Simulation summary

ordered GaP0.75As0.25 (Cm, monoclinic), -1.5% [010] uniaxial strain by PET-OMAD-S (machine-learned potential) → average volume per atom 20.6 Å^3/atom
Sr4TiCr6O16 (I-43m, cubic) by PBE+U → average volume per atom 18.9 Å^3/atom
ordered Ge0.125Si0.875 (Pm, monoclinic), lattice fixed to that of PbSi7 by r2SCAN meta-GGA → calculated direct gap E_g,dir 0.766 eV
FeZnTe2 (P-4m2) by MACE-MPA-0 (machine-learned potential) → Θ_D (elastic) 211.2 K